Calculated properties

Calculations on the protonolysis reaction Ta(OH)F<sub>4</sub>(g) + H<sub>2</sub>O(g) → Ta(OH)<sub>2</sub>F<sub>3</sub>(g) + HF(g) with PW6B95-D3(BJ)//ωB97X-D3(BJ) (remark: the same calculation in ωB97M-V missed its lab check on transition metals' reaction enthalpies) yield a H(products) − H(reactants) at 298 K of 30.4 kJ mol⁻¹.
Calculations on the gas-phase ligand exchange Ru(CH2CHCH2)2(cod) + SiH2Cl2 → Ru(CH2CHCH2)(cod)Cl + SiH2ClCH2CHCH2 (cod: 1,5-cyclooctadiene) with r²SCAN-D4//ωB97X-D3(BJ) (remark: not checked against measurements) yield a H(products) − H(reactants) at 298 K of 70.9 kJ mol⁻¹.
Calculations on the ligand redistribution BBr<sub>3</sub>(g) + SiCl<sub>4</sub>(g) → BBr<sub>2</sub>Cl(g) + SiBrCl<sub>3</sub>(g) with CCSD(T)//ωB97X-D3(BJ) (remark: not checked against measurements) yield a H(products) − H(reactants) at 298 K of -2.1 kJ mol⁻¹.
Calculations on the ligand redistribution HfF<sub>4</sub>(g) + GeH<sub>4</sub>(g) → HfHF<sub>3</sub>(g) + GeH<sub>3</sub>F(g) with ωB97M-V//ωB97X-D3(BJ) (remark: not checked against measurements) yield a H(products) − H(reactants) at 298 K of 158.0 kJ mol⁻¹, a ΔG<sub>r</sub> at 1 bar and 100 °C of 148.5 kJ mol⁻¹, a ΔG<sub>r</sub> at 1 bar and 200 °C of 146.0 kJ mol⁻¹, a ΔG<sub>r</sub> at 1 bar and 300 °C of 143.4 kJ mol⁻¹ and a ΔG<sub>r</sub> at 1 bar and 400 °C of 140.8 kJ mol⁻¹.
Calculations on the gas-phase ligand exchange Ir(Me-amd)(CO)2 + SiH2Cl2 → IrCl(CO)2 + SiH2ClN(C(CH3)(NCH3))(CH3) (Me-amd: N,N'-dimethylacetamidinate) with PBE0-D3(BJ)//ωB97X-D3(BJ) (remark: not checked against measurements) yield a H(products) − H(reactants) at 298 K of 76.7 kJ mol⁻¹.
Calculations on the gas-phase oxidative addition Ir(acac)(cod) + CH3OH → IrH(CH3O)(acac)(cod) (acac: acetylacetonate, cod: 1,5-cyclooctadiene) with PW6B95-D3(BJ)//ωB97X-D3(BJ) (remark: the same calculation in ωB97M-V missed its lab check on transition metals' reaction enthalpies; a species has a lower, rearranged form) yield a H(products) − H(reactants) at 298 K of 43.3 kJ mol⁻¹.
Calculations on the gas-phase abstraction Ru(acac)2(CO)2 + CH3 → Ru(CH3C(O)CHC(CH2)O)(acac)(CO)2 + CH4 (acac: acetylacetonate) with r²SCAN-D4//ωB97X-D3(BJ) (remark: the same calculation in ωB97M-V missed its lab check on transition metals' reaction enthalpies) yield a H(products) − H(reactants) at 298 K of -47.8 kJ mol⁻¹.
Calculations on the protonolysis reaction ReCl<sub>5</sub>(g) + HI(g) → ReCl<sub>4</sub>I(g) + HCl(g) with r²SCAN-D4//ωB97X-D3(BJ) (remark: the same calculation in ωB97M-V missed its lab check on transition metals' reaction enthalpies; strong spin-orbit coupling is left out) yield a H(products) − H(reactants) at 298 K of -12.4 kJ mol⁻¹.
With r²SCAN-D4//ωB97X-D3(BJ), we obtain for the gas-phase abstraction Ta(CH3O)5 + NH2 → Ta(CH3O)4(HCHO) + NH3 (remark: the same calculation in ωB97M-V missed its lab check on transition metals' reaction enthalpies) a H(products) − H(reactants) at 298 K of -60.3 kJ mol⁻¹.
Calculations on the gas-phase protolysis WH2Cp2 + H2O2 → WH(OOH)Cp2 + H2 with ωB97M-V//ωB97X-D3(BJ) (remark: this method missed its lab check on transition metals' reaction enthalpies) yield a H(products) − H(reactants) at 298 K of -17.6 kJ mol⁻¹, a ΔG<sub>r</sub> at 1 bar and 100 °C of -0.5 kJ mol⁻¹, a ΔG<sub>r</sub> at 1 bar and 200 °C of 3.7 kJ mol⁻¹, a ΔG<sub>r</sub> at 1 bar and 300 °C of 7.6 kJ mol⁻¹ and a ΔG<sub>r</sub> at 1 bar and 400 °C of 11.2 kJ mol⁻¹.
Calculations on the gas-phase protolysis NbF3I2 + HI → NbF2I3 + HF with r²SCAN-D4//ωB97X-D3(BJ) (remark: the same calculation in ωB97M-V missed its lab check on transition metals' reaction enthalpies) yield a H(products) − H(reactants) at 298 K of 33.8 kJ mol⁻¹.
With PBE0-D3(BJ)//ωB97X-D3(BJ), we obtain for the gas-phase protolysis Ir(hfac)(CO)2 + HCl → IrCl(CO)2 + Hhfac (Hhfac: hexafluoroacetylacetone (enol), hfac: hexafluoroacetylacetonate) (remark: the same calculation in ωB97M-V missed its lab check on transition metals' reaction enthalpies) a H(products) − H(reactants) at 298 K of 79.4 kJ mol⁻¹.
Calculations on the ligand redistribution MoBr<sub>4</sub>(g) + Al(CH<sub>3</sub>)<sub>3</sub>(g) → Mo(CH<sub>3</sub>)Br<sub>3</sub>(g) + Al(CH<sub>3</sub>)<sub>2</sub>Br(g) with ωB97M-V//ωB97X-D3(BJ) (remark: not checked against measurements) yield a H(products) − H(reactants) at 298 K of -54.8 kJ mol⁻¹, a ΔG<sub>r</sub> at 1 bar and 100 °C of -62.4 kJ mol⁻¹, a ΔG<sub>r</sub> at 1 bar and 200 °C of -65.2 kJ mol⁻¹, a ΔG<sub>r</sub> at 1 bar and 300 °C of -68.2 kJ mol⁻¹ and a ΔG<sub>r</sub> at 1 bar and 400 °C of -71.4 kJ mol⁻¹.
With ωB97M-V//ωB97X-D3(BJ), we obtain for the protonolysis reaction TiBr<sub>4</sub>(g) + PH<sub>3</sub>(g) → Ti(PH<sub>2</sub>)Br<sub>3</sub>(g) + HBr(g) (remark: this method missed its lab check on transition metals' reaction enthalpies) a H(products) − H(reactants) at 298 K of 112.7 kJ mol⁻¹, a ΔG<sub>r</sub> at 1 bar and 100 °C of 104.3 kJ mol⁻¹, a ΔG<sub>r</sub> at 1 bar and 200 °C of 101.6 kJ mol⁻¹, a ΔG<sub>r</sub> at 1 bar and 300 °C of 98.8 kJ mol⁻¹ and a ΔG<sub>r</sub> at 1 bar and 400 °C of 95.8 kJ mol⁻¹.
Calculations on the ligand redistribution GaF<sub>3</sub>(g) + SiH(CH<sub>3</sub>)<sub>3</sub>(g) → GaHF<sub>2</sub>(g) + SiF(CH<sub>3</sub>)<sub>3</sub>(g) with PBE0-D3(BJ)//ωB97X-D3(BJ) (remark: not checked against measurements) yield a H(products) − H(reactants) at 298 K of -99.2 kJ mol⁻¹.
With PW6B95-D3(BJ)//ωB97X-D3(BJ), we obtain for the protonolysis reaction YCl<sub>3</sub>(g) + H<sub>2</sub>O<sub>2</sub>(g) → Y(OOH)Cl<sub>2</sub>(g) + HCl(g) (remark: the same calculation in ωB97M-V missed its lab check on transition metals' reaction enthalpies) a H(products) − H(reactants) at 298 K of 3.5 kJ mol⁻¹.